DFT results

SevenNet-l3i5 (machine-learned potential) predicts that Ruddlesden-Popper Sr2ZrO4 (space group I4/mmm) (-0.5% uniaxial strain along [110]) has a V/N of 16.0 Å³ per atom.

revPBE+D3(BJ) predicts that ordered In0.5Al0.5As0.5Sb0.5 (space group Pmm2) has a V/N of 28.0 Å³ per atom.

PET-OMat-S (machine-learned potential) gives Zr2NbN3 (space group P-3m1) a V/N of 11.7 Å³ per atom.

LDA predicts that ordered NiSi0.25Ge0.75 (space group Pm) (-1.6% (100) biaxial strain) has a V/N of 12.3 Å³ per atom.

r2SCAN+rVV10 gives Si2CGe (space group R3m) a V/N of 15.1 Å³ per atom.

PET-OMAD-S (machine-learned potential) gives Cu3CS (space group Pmmm) a V/N of 12.2 Å³ per atom.

PBEsol predicts that PbIn (space group R-3m) has a V/N of 27.8 Å³ per atom.

PBEsol predicts that GaAl5Sb6 (space group Cm) has a V/N of 29.2 Å³ per atom.